Calculated properties

formula	case	method	remark	⁶⁷Zn C_Q [MHz]	η (EFG)
a-InGaZnO4 model prepared by cooling at 270 K/ps	Zn atom (with a share of the trapped electrons; neighbours O at 1.95, 1.97 and 2.01 Å; nearest metal Ga at 2.56 Å; 1.66 Å from the defect) at an O vacancy (charge 0; the missing O was bonded to 1 In, 1 Ga and 2 Zn; nearest metals Zn at 1.7 Å, Zn at 1.7 Å, Ga at 1.7 Å, In at 2.4 Å and In at 3.4 Å)	r²SCAN	such values missed their lab check; a learned potential made the glass; includes a lasting rearrangement of the glass	-9.9	0.49